Mo2CdC (space group R3m) was studied in PET-OMAD-S (machine-learned potential) (remark: without LO-TO splitting), where its top zone-centre optical mode equals 629 1/cm. PbCd3SeTe3 (space group Pmm2) was studied in PET-OMat-S (machine-learned potential), where its lowest optical-branch frequency at the BZ center (negative for an imaginary mode) equals 21.62 1/cm.